Formula & System & Functional & Result \\
\hline
HfO2:Y,Ta (6.25 and 6.25 cat%, respectively) in the monoclinic P21/c phase & epitaxially strained to the (001) plane of the polar phase at -2% biaxial strain, in its own lowest-energy orientation, single Hf28Y2Ta2O64 SQS & r²SCAN+rVV10 & mean Bader charge of Ta 3.04 e \\
antipolar orthorhombic (Pbca) ZrO2 co-doped with 6.25 cat.% Sr and 12.5 cat.% Ta & stress-free, Zr26Ta4Sr2O64 SQS supercell, one configuration & r²SCAN+rVV10 & mean Bader charge of Ta 3.03 e; mean Bader charge of Zr 2.69 e; mean Bader charge of Sr 1.59 e; mean Bader charge of O -1.33 e \\